Computed values

* Hf1 Pt1 Se8 Zr2 in P2/m: rev-vdW-DF2 theoretical smallest direct gap 0.382 eV
* C2 Si3 Sn1 in P3m1, 4 GPa: HSE06 theoretical band gap 0.0 eV
* RbKMoCl4Br2 in C2, -2.4% uniaxial strain along [001]: HISS magnetic moment 0.2 μB/atom
* Ge4 Nb1 Ti2 Zr3 in Amm2: PBEsol+SOC density of states within about 0.2 eV of the Fermi level 0.855 states/eV per atom
* Au6In5 in C2/m: TM (remark: doubtful: it relaxed to a cell whose proportions differ from the given one's by over 8%) volume 20 Å³/atom
* Mo2 Nb3 Ru1 in Cmmm, ε_biax = -0.75% in the (001) plane: PBEsol density of states within about 0.4 eV of the Fermi level 0.576 states/eV per atom, energy relative to the unstrained cell 3.068 meV/atom, mean in-plane stress, positive in tension -3.635 GPa
* In4 Mn2 Sc1 in I4/mmm: r2SCAN+rVV10 density of states within about 0.2 eV of the Fermi level 0.601 states/eV per atom, spin polarisation near the Fermi level -20.05 %, largest spin moment on one atom 3.853 μB
* Hf2 Mo1 Se4 Te2 in P-6m2: vdW-DF-cx (remark: doubtful: it includes the strain energy of another functional's geometry) formation energy -0.9 eV/atom
* Al2 Cl2 S1 Se1 in Pm, under uniaxial strain of +2.4% in the [010] direction, other dimensions fixed: rev-vdW-DF2 hole mass (harmonic mean over directions) 1.430 m_e, median energy of the optical transitions 7.059 eV
* Cd3 Mg3 S4 Se2 in C2/m: PBEsol (remark: doubtful) hole mass (harmonic mean over directions) 0.611 m_e
* PbHgSe2 in P-3m1: r2SCAN energy relative to the P3m1 structure 81.86 meV/atom
* Hg1 Mg1 S2 in Pmc2_1: HSE06 formation energy -0.9 eV/atom
* Ag3 Na2 P2 Rb1 in R-3m: PBEsol+D3(BJ) volume 22 Å³/atom
* C16H11IO in P1: r2SCAN+D3(BJ) hole mass (harmonic mean over directions) 2.347 m_e
* LiNbO3-type ZnSnO3 in R3c, +0.75% biaxial strain in the (11-20) plane: HSE06 strain normal to the (11-20) plane -0.622 %
* C1 In2 Mo2 in P6_3/mmc, ε_biax = +2% in the (0001) plane: PBEsol volume 17 Å³/atom
* In2 Ni5 in Cccm: r2SCAN density of states within about 0.4 eV of the Fermi level 0.947 states/eV per atom
* Co1 Fe1 Ni2 in Pmm2, shear strain of +2.25% between the [001] and [100] directions: vdW-DF-C09 magnetic moment 1.4 μB/atom
* LaSH in P-6m2, at 6 GPa: TASK theoretical smallest direct gap 3.400 eV
* Ba1 Mg2 O8 P2 in P-3, biaxially strained by -3% in the (0001) plane, cell otherwise fixed: PBEsol energy relative to the unstrained cell 16.62 meV/atom, mean in-plane stress, positive in tension -5.765 GPa
* S2 Sc1 Sr1 in R-3m: HSE12s density of states within about 0.2 eV of the Fermi level 0.359 states/eV per atom, mean Fermi velocity 6.061 10⁵ m/s, shear modulus (Hill average) 52.33 GPa, Young's modulus (Hill average) 128.5 GPa, elastic constant C11 139.8 GPa, elastic constant C12 38.23 GPa
* Ag2 As1 O6 P1 in C2/m: PET-MAD-S 1.6 (machine-learned potential) lowest optical phonon at the zone centre (negative if imaginary) -29.65 cm⁻¹
* B1 H5 Hg1 in C2/c: SevenNet-l3i5 (machine-learned potential) (remark: without LO-TO splitting) highest zone-center phonon 2154 cm-1
* Co6 Rh1 in C2/m, ε_biax = +0.5% in the (001) plane: PBEsol density of states within about 0.2 eV of the Fermi level 1.252 states/eV per atom, spin polarisation near the Fermi level -51.97 %, largest spin moment on one atom 1.690 μB, energy relative to the unstrained cell 0.654 meV/atom, mean in-plane stress, positive in tension 2.171 GPa